According to HSE06-D3(BJ)//r2SCAN+rVV10, the reaction Zr(TMEDA)* + 4 F* → Zr vacancy + ZrF4(TMEDA)(g) (TMEDA = tetramethylethylenediamine) at a top Zr atom (originally bonded to 6 F; already out on the surface, 6.4 Å from its lattice site) on fluorinated (-111) facet of m-ZrO₂ carrying 18.0 F per square nanometre (1.33 nm² supercell with the surface rebuilt) (remark: not checked against measurements; the surface has many rebuilt forms, and lower ones may exist; the surface is metastable, as it has a lower form) has a desorption energy of the etch product of 3.12 eV.
According to ωB97M-V//r2SCAN+rVV10, the reaction ZrBr4* → Zr vacancy + ZrBr4(g) at a top Zr atom (originally bonded to 6 F) on β-ZrF4(-111) (1.80 nm² cell) (remark: not checked against measurements; a state may be metastable) has a desorption energy of the etch product of 1.37 eV.